EAM (force field) gives tetragonal CoFePd₂ (No. 139) a Hill shear modulus of 58.07 GPa, a polycrystalline Young's modulus (Hill) of 157.8 GPa, an elastic tensor component C11 of 238.0 GPa, an elastic tensor component C12 of 159.0 GPa, an elastic tensor component C13 of 168.1 GPa and an elastic tensor component C33 of 211.3 GPa. PET-OMat-S (machine-learned potential) gives RbK7H2Cl2Br4 (Cm) a Hill shear modulus of 7.47 GPa, a polycrystalline Young's modulus (Hill) of 18.90 GPa, a maximum zone-centre phonon frequency ω_max of the modelled cell of 499.6 cm⁻¹, an E_mix (ref. K₄HClBr₂ and Rb₄HClBr₂, both P2/m) of 2.882 meV atom⁻¹, a Poisson's ratio (Hill) of 0.265 and a speed of sound (longitudinal, polycrystalline) of 3.191 km/s. MACE-MPA-0 (machine-learned potential) predicts that tetragonal Ag₅MgSr (No. 119) has a Hill shear modulus of 21.84 GPa, a polycrystalline Young's modulus (Hill) of 57.51 GPa, an elastic tensor component C11 of 83.56 GPa, an elastic tensor component C12 of 46.50 GPa, an elastic tensor component C13 of 28.28 GPa and an elastic tensor component C33 of 97.29 GPa. DFT (PBEsol) gives hexagonal Ga₅IrSc₃ (No. 189) a Hill shear modulus of 69.29 GPa, a polycrystalline Young's modulus (Hill) of 172.2 GPa, an elastic tensor component C11 of 187.0 GPa, an elastic tensor component C12 of 58.93 GPa, an elastic tensor component C13 of 80.03 GPa and an elastic tensor component C33 of 193.2 GPa.